Simulation summary

r²SCAN gives F migration by the interstitial mechanism in WC (space group P-6m2) (on the way F takes a site of C and pushes that atom out, at the highest saddle for diffusion in three dimensions, F next to 4 W and 3 C, host C displaced off the lattice sites) a shortest F-W distance of 1.92 Å, a shortest F-C distance of 1.97 Å, a distance of F from the nearest ideal C site (a vacated one) of 1.22 Å and a length of F's hop of 2.05 Å.
r²SCAN gives F at the Σ3 (112)[1-10] symmetric tilt grain boundary (coherent twin) in bcc W (substituting for W, 8.13 solute atoms per nm²) (remark: the solute changed the boundary's structure) a shortest F-W distance of 2.16 Å, a shortest F-F distance of 2.74 Å, a Bader charge of the F solute of -0.79 e and an expansion normal to the boundary, relative to the clean one of -0.41 Å.